Computed values

alpha-quartz GeO2 (P3121), Al on Ge's site next to a vacancy of O, charge 0, spin 1/2, about C1 symmetry, nucleus: Ge with 4 O at 1.73 to 1.75 Å, 3.17 Å from the atom with the most spin | HSE06 hybrid DFT (remark: the isotropic part lacks core polarization) | smallest-magnitude principal value of the ⁷³Ge hyperfine tensor: -22.5 MHz | ⁷³Ge principal hyperfine coupling constant of intermediate magnitude: -22.6 MHz | germanium-73 hyperfine interaction along the principal axis of strongest coupling: -25.9 MHz
alpha-germanium, N<sub>Ge</sub>–C<sub>Ge</sub>, at the measured lattice, charge -2, spin 1/2, about C1 symmetry, nucleus: Ge with 4 Ge at 2.45 to 2.54 Å, 5.61 Å from the atom with the most spin | HSE06 hybrid DFT (remark: probably depends on the cell's size; rough, as it's sensitive to the k-mesh; the isotropic part lacks core polarization) | smallest-magnitude principal value of the ⁷³Ge hyperfine tensor: -22.3 MHz | ⁷³Ge principal hyperfine coupling constant of intermediate magnitude: -22.9 MHz | germanium-73 hyperfine interaction along the principal axis of strongest coupling: -33.3 MHz
zinc-blende SiGe (F-43m), Hg on Si's site, an ordered alloy, charge 0, spin 1, about C3v symmetry, nucleus: Ge with 3 Si at 2.36 to 2.39 Å and 1 Hg at 2.59 Å, with the most spin, mean of 3 alike | HSE06 hybrid DFT (remark: the ground state is unsure; the isotropic part lacks core polarization) | smallest-magnitude principal value of the ⁷³Ge hyperfine tensor: -6.02 MHz | ⁷³Ge principal hyperfine coupling constant of intermediate magnitude: -6.56 MHz | germanium-73 hyperfine interaction along the principal axis of strongest coupling: -25.9 MHz